DFT results

According to r2SCAN+SOC, CuZrGe (I4/mmm) has a density of states within about 0.2 eV of the Fermi energy of 0.286 states/eV per atom.
According to DFT (r2SCAN), LaAu3B (Pm-3m, No. 221) has a density of states within about 0.2 eV of the Fermi energy of 0.421 states/eV per atom.
At the WC level, Cr3Si-type Ta3Pt shows a density of states within about 0.2 eV of the Fermi energy of 1.247 states/eV per atom.
According to AM05, YCu2Al3 (P6/mmm, No. 191) has a density of states within about 0.2 eV of the Fermi energy of 0.257 states/eV per atom.
According to DFT (r2SCAN), In3BN2P2 (P-4m2, No. 115) (+0.75% biaxial strain in the (001) plane) has a density of states within about 0.2 eV of the Fermi energy of 0.088 states/eV per atom, a strain energy per atom of 0.888 meV/atom and an avg. in-plane stress (+ = tension) of 1.174 GPa.
At the SCAN level, Ta4Nb3 (P6/mmm, No. 191) (-3.6% biaxial strain in the (0001) plane) shows a density of states within about 0.2 eV of the Fermi energy of 0.779 states/eV per atom.
According to DFT-PBEsol, CuAl2 (P2/m, No. 10) has a density of states within about 0.2 eV of the Fermi energy of 0.289 states/eV per atom, a ħω_p (directional average) of 8.290 eV and a directionally averaged resistivity–mean free path product of 8.328 10⁻¹⁶ Ω m².
According to DFT-PBEsol, AuGaSn (F-43m, No. 216) has a density of states within about 0.2 eV of the Fermi energy of 0.336 states/eV per atom, a mean Fermi speed of 10.64 10⁵ m/s, an isotropic shear modulus μ (Hill approximation) of 12.86 GPa, a Young's modulus E in the Hill approximation of 36.62 GPa, a C11 of 98.20 GPa and a C12 of 70.97 GPa.
At the OFR2 level, ZrMo3CN3 (P3m1) shows a density of states within about 0.2 eV of the Fermi energy of 0.382 states/eV per atom.
According to PBEsol+SOC, Y2GaGe (Amm2, No. 38) has a density of states within about 0.2 eV of the Fermi energy of 0.665 states/eV per atom and a mean Fermi speed of 3.380 10⁵ m/s.
According to DFT (LDA), TiMoIr3Co3 (P-4m2, No. 115) has a density of states within about 0.2 eV of the Fermi energy of 0.705 states/eV per atom.
According to DFT (r2SCAN), ZrFe5O3 (P31m, No. 157) has a density of states within about 0.2 eV of the Fermi energy of 0.532 states/eV per atom, a spin polarization near EF of -67.76 % and a largest on-site spin moment of 3.187 Bohr magnetons.
At the rVV10 level, TaPt5 (C2/m, No. 12) (+3% biaxial strain in the (001) plane) shows a density of states within about 0.2 eV of the Fermi energy of 0.734 states/eV per atom, a strain energy per atom of 25.33 meV/atom and an avg. in-plane stress (+ = tension) of 7.940 GPa.
At the hybrid DFT (HSE06) level, FeCu4S4 (I-42m, No. 121) (+3% uniaxial strain along [001]) shows a density of states within about 0.2 eV of the Fermi energy of 0.270 states/eV per atom, a spin polarization near EF of 91.62 %, a largest on-site spin moment of 3.610 Bohr magnetons, a strain energy per atom of 2.834 meV/atom and a longitudinal stress in uniaxial tension (+) or compression (−) of 1.760 GPa.
At the DFT (LDA) level, ZrIr2Zn (P4/mmm, No. 123) (+1.5% biaxial strain in the (110) plane) shows a density of states within about 0.2 eV of the Fermi energy of 0.226 states/eV per atom, a mean Fermi speed of 5.817 10⁵ m/s, a strain energy per atom of 8.433 meV/atom and an avg. in-plane stress (+ = tension) of 6.487 GPa.
According to HISS, CaAl2Si2 (P6_3/mmc, No. 194) has a density of states within about 0.2 eV of the Fermi energy of 0.100 states/eV per atom.
At the SCAN level, HfTaCN (Pmma, No. 51) (on the lattice of HfZrCN) shows a density of states within about 0.2 eV of the Fermi energy of 0.270 states/eV per atom.
According to vdW-DF-C09, VW2CN2 (C2, No. 5) (at 15 GPa) has a density of states within about 0.2 eV of the Fermi energy of 0.331 states/eV per atom.
According to DFT (LDA), NbPtS2Se2 (P-3m1, No. 164) has a density of states within about 0.2 eV of the Fermi energy of 0.510 states/eV per atom.
According to PBEsol+D3, GaSnSe3 (P-31m) (+1.5% biaxial strain in the (0001) plane) has a density of states within about 0.2 eV of the Fermi energy of 0.112 states/eV per atom.
According to r2SCAN+rVV10+SOC, Au3Cd (Pm-3m, No. 221) has a density of states within about 0.2 eV of the Fermi energy of 0.307 states/eV per atom.
At the r2SCAN+SOC level, RuNi (Pmmn) shows a density of states within about 0.2 eV of the Fermi energy of 1.056 states/eV per atom and a mean Fermi speed of 3.467 10⁵ m/s.
At the DFT-PBEsol level, AlB2 (P6/mmm, No. 191) (-1.2% uniaxial strain along [11-20]) shows a density of states within about 0.2 eV of the Fermi energy of 0.124 states/eV per atom, a strain energy per atom of 2.234 meV/atom and a longitudinal stress in uniaxial tension (+) or compression (−) of -7.082 GPa.
At the DFT-PBEsol level, Ti2VAg (P42/mmc) shows a density of states within about 0.2 eV of the Fermi energy of 0.907 states/eV per atom, an isotropic shear modulus μ (Hill approximation) of 71.11 GPa, a Young's modulus E in the Hill approximation of 184.1 GPa, a C11 of 268.2 GPa, a C12 of 83.73 GPa and a C13 of 86.83 GPa.